Computed values

| compound | symmetry | functional | volume [Å³/atom] |
|---|---|---|---|
| GaB2NAs2 | P3m1 | HSE06 | 13.0 |